Task: estimate the rev-vdW-DF2//r2SCAN+rVV10 result for the reaction Ru(tmm)(CO)3 → Ru(tmm)(CO)2* + CO (Ru(tmm)(CO)3 = tricarbonyl(trimethylenemethane)ruthenium) at a full inhibitor layer of 1,3-diisopropylimidazol-2-ylidene (bound by IiPr + H* → C9H17N2*; 0.7 per nm²) on methylated amorphous SiO2 with 2.8 Si-CH3/nm² and 1.4 OH/nm² (model of SiOCH) (1.45 nm² supercell) (remark: not checked against measurements; from a constrained structure, not a true saddle; one patch of a glass that a learned potential made; the slab may have a lower form).
Answer: transition-state energy (relative to the separated reactants) 2.14 eV, activation barrier (from the adsorbed state) 2.65 eV and shift of the transition-state energy by the inhibitor (inhibited less uninhibited surface, each at its best site) 0.93 eV

Task: estimate the r2SCAN+rVV10 result for an inhibitor layer of octylphosphonic acid (bound by OctPO3H2 → PC8H18O3* + ½ H2) on bare TiN(100) (1.78 nm² cell) (remark: this method missed its lab check on layers' densities and losses; its electronic state is in doubt).
Answer: reaction energy per added molecule (from 0 to 0.6 per nm²) -3.73 eV

Task: estimate the r2SCAN+rVV10 result for the reaction [C4H9S]* + Y(MeCp)3 → MeCp* + [C4H9S]Y(MeCp)2 (Y(MeCp)3 = tris(methylcyclopentadienyl)yttrium) at a full inhibitor layer of butanethiol (bound by BuSH + OH* → C4H9S* + H2O; 3.3 per nm²) on a-HfO2 slab with 6.7 surface OH per nm² (1.19 nm² supercell) (remark: not checked against measurements; crowded by its periodic images; from a constrained structure, not a true saddle; one patch of a glass that a learned potential made).
Answer: activation barrier (from the adsorbed state) 1.28 eV

Task: estimate the transition-state theory on rev-vdW-DF2//r2SCAN+rVV10 result for the reaction Ru(EtCp)(dmpd) → C14H19Ru* + H* (by C-H scission; Ru(EtCp)(dmpd) = (2,4-dimethylpentadienyl)(ethylcyclopentadienyl)ruthenium) at a full inhibitor layer of acetylacetone (enol) (bound by Hacac → C5H7O2* + ½ H2; 2.7 per nm²) on clean (111) facet of Cu (1.48 nm² supercell, gas pressure 10 Pa) (remark: not checked against measurements; an unconfirmed saddle; the inhibitors move aside, over an unknown barrier; with estimated vibrations).
Answer: Arrhenius activation energy of the reaction from the adsorbed state (250 °C) 2.19 eV, log10 of the rate constant of the reaction from the adsorbed state in s⁻¹ (250 °C) -7.0, log10 of the reverse rate constant in s⁻¹ (250 °C) 6.6 and log10 of the reaction probability per collision (250 °C) -21.6

Q: What does RPBE//r2SCAN+rVV10 give for the reaction RuCp2 → Ru(C5H5)* + C5H5* (RuCp2 = bis(cyclopentadienyl)ruthenium) on Ru(0001) surface with a full monolayer of hydrogen adsorbed at fcc sites (1.01 nm² supercell) (remark: r2SCAN+rVV10 missed its lab check on barriers; the saddle covers only part of the step; the saddle may be that of another motion)?
A: The activation barrier (from the adsorbed state) is 2.72 eV and the transition-state energy (relative to the separated reactants) is 2.97 eV.

Q: What does rev-vdW-DF2//r2SCAN+rVV10 give for diethylzinc adsorbed on a full inhibitor layer of aniline (bound by aniline + OH* → C6H6N* + H2O; 4.5 per nm²) on a-Al2O3 slab with 7.2 surface OH per nm² (1.11 nm² supercell) (remark: not checked against measurements; one patch of a glass that a learned potential made; the slab has a lower form)?
A: The molecular adsorption energy (negative if bound) is -0.40 eV.

Q: What does transition-state theory on rev-vdW-DF2//r2SCAN+rVV10 give for the reaction ZrCl4 → ZrCl3* + Cl* at a full inhibitor layer of aniline (bound by aniline → C6H6N* + ½ H2; 2.7 per nm²) on clean (110) facet of W (1.48 nm² supercell, gas pressure 10 Pa) (remark: not checked against measurements; with estimated vibrations)?
A: The log10 of the forward rate per site in s⁻¹, ignoring the reverse reaction (250 °C) is 4.2.

Task: estimate the transition-state theory on r2SCAN+rVV10 result for bis(ethylcyclopentadienyl)ruthenium adsorbed on a full inhibitor layer of (dimethylamino)trimethylsilane (bound by SiMe3(NMe2) → SiC3H9* + C2H6N*; 1.1 per nm²) on Mo(110) + (2×1)-O(3-fold hollow) at θ = 1/2 (1.82 nm² supercell) (remark: not checked against measurements; with estimated vibrations).
Answer: Arrhenius activation energy of molecular desorption (250 °C) 0.81 eV, log10 of the prefactor of molecular desorption in s⁻¹ (250 °C) 18.2, log10 of the rate constant of molecular desorption in s⁻¹ (150 °C) 8.6, log10 of the rate constant of molecular desorption in s⁻¹ (250 °C) 10.4 and log10 of the rate constant of molecular desorption in s⁻¹ (350 °C) 11.7

Task: estimate the r2SCAN+rVV10 result for the reaction RuH(PhEt)* + H2 → RuH(H2)* + PhEt on Si(100)-(2×1), with one H on each dimer atom, carrying the product of Ru(PhEt)(Et-chd) → Ru(PhEt)* + Et-chd (1.18 nm² supercell) (remark: not checked against measurements; the precursor's own reaction is doubtful).
Answer: reaction energy (from the separated reactants to the separated products) 1.77 eV